Computed values

According to ωB97X-D3(BJ), gaseous Ni(EtCp)H (name: (ethylcyclopentadienyl)hydridonickel) has a Hirshfeld atomic charge of Ni of 0.20 e, a q_Hirshfeld(EtCp) of -0.03 e, a charge from Hirshfeld population analysis on the lone H bound to the central Ni of -0.17 e, a Ni Hirshfeld spin population of 1.62, a Hirshfeld spin population on the ethylcyclopentadienyl ligand of 0.33 and a Hirshfeld N_α − N_β for the terminal H on the central Ni of 0.05.
According to ωB97X-D3(BJ), gaseous NiBr(NH2)⁻ (doublet, anion of: amidobromonickel) has a Hirshfeld atomic charge of Ni of -0.13 e, a Hirshfeld atomic charge of Br of -0.49 e, a q_Hirshfeld(NH2 ligand) of -0.38 e, a Ni Hirshfeld spin population of 0.91, a Br Hirshfeld spin population of 0.03 and a spin population of the amido fragment from Hirshfeld analysis of 0.06.